Calculated properties

Cu<sub>5</sub>SrP<sub>3</sub> (Cmcm, no. 63), wavelength: 633, thickness: 10 by r2SCAN meta-GGA -> minimum plasma frequency over polarization directions 2.24 eV, ω<sub>p</sub>,mid/ω<sub>p</sub>,max (principal values) 0.79, reflectance R at λ = 633 nm 33 %, quasi-static Q<sub>LSPR</sub> (−ε<sub>1</sub>/ε<sub>2</sub>) at 633 nm 0.00, color coordinate L* 67, color coordinate a* -2
TiScN<sub>2</sub> (R-3m, no. 166), wavelength: 633, thickness: 10 by r2SCAN meta-GGA -> minimum plasma frequency over polarization directions 5.62 eV, ω<sub>p</sub>,mid/ω<sub>p</sub>,max (principal values) 1, transparency bandwidth above the lowest plasmon energy 0.00 eV, reflectance R at λ = 633 nm 25 %, quasi-static Q<sub>LSPR</sub> (−ε<sub>1</sub>/ε<sub>2</sub>) at 633 nm 0.09, color coordinate L* 51
Y<sub>6</sub>C<sub>3</sub>Te<sub>2</sub> (C2/m, no. 12), wavelength: 1550, thickness: 10 by r2SCAN meta-GGA -> minimum plasma frequency over polarization directions 1.25 eV, ω<sub>p</sub>,mid/ω<sub>p</sub>,max (principal values) 0.90, reflectance R at λ = 1550 nm 46 %, quasi-static Q<sub>LSPR</sub> (−ε<sub>1</sub>/ε<sub>2</sub>) at 1550 nm 0.06, color coordinate L* 64, color coordinate a* 1
CuMg4O5 (I4/mmm) by r2SCAN meta-GGA -> minimum plasma frequency over polarization directions 0.08 eV, ω<sub>p</sub>,mid/ω<sub>p</sub>,max (principal values) 1, α<sub>sol</sub> (flat surface) 71 %, daylight transmittance at a film thickness of 10 nm 97 %, quasi-static Q<sub>LSPR</sub> (−ε<sub>1</sub>/ε<sub>2</sub>) at 633 nm 0.00, reflectance R at λ = 633 nm 4 %
TiTa3N4 (Pm-3m) by r2SCAN meta-GGA -> minimum plasma frequency over polarization directions 10.35 eV, ω<sub>p</sub>,mid/ω<sub>p</sub>,max (principal values) 1, α<sub>sol</sub> (flat surface) 9 %, daylight transmittance at a film thickness of 10 nm 35 %, quasi-static Q<sub>LSPR</sub> (−ε<sub>1</sub>/ε<sub>2</sub>) at 633 nm 4.08, reflectance R at λ = 633 nm 91 %
Hf<sub>4</sub>MgN<sub>5</sub> (I4/m, no. 87), wavelength: 633, thickness: 10 by DFT (PBEsol) -> minimum plasma frequency over polarization directions 5.35 eV, ω<sub>p</sub>,mid/ω<sub>p</sub>,max (principal values) 0.70, transparency bandwidth above the lowest plasmon energy 0.56 eV, reflectance R at λ = 633 nm 79 %, quasi-static Q<sub>LSPR</sub> (−ε<sub>1</sub>/ε<sub>2</sub>) at 633 nm 1.98, color coordinate L* 86
ordered PtIn<sub>0.5</sub>Ga<sub>0.5</sub> (Pmmn, no. 59), wavelength: 920, thickness: 10 by r2SCAN meta-GGA -> minimum plasma frequency over polarization directions 4.83 eV, ω<sub>p</sub>,mid/ω<sub>p</sub>,max (principal values) 0.89, reflectance R at λ = 920 nm 60 %, quasi-static Q<sub>LSPR</sub> (−ε<sub>1</sub>/ε<sub>2</sub>) at 920 nm 0.56, color coordinate L* 77, color coordinate a* 0.00
Ta<sub>3</sub>ZrN<sub>4</sub> (Pm-3m, no. 221) by r2SCAN meta-GGA -> minimum plasma frequency over polarization directions 10.00 eV, ω<sub>p</sub>,mid/ω<sub>p</sub>,max (principal values) 1, α<sub>sol</sub> (flat surface) 8 %, daylight transmittance at a film thickness of 10 nm 35 %, quasi-static Q<sub>LSPR</sub> (−ε<sub>1</sub>/ε<sub>2</sub>) at 633 nm 4.77, reflectance R at λ = 633 nm 92 %